Calculated properties

| compound | space group | case | method | volume [Å³ per atom] |
|---|---|---|---|---|
| MgHgGe2P4 | I-4 | -2.4% [001] uniaxial strain | DFT (PBEsol) | 21.8 |
| TiCr2S6 | C2/m | +0.75% [010] uniaxial strain | r2SCAN+rVV10 | 17.9 |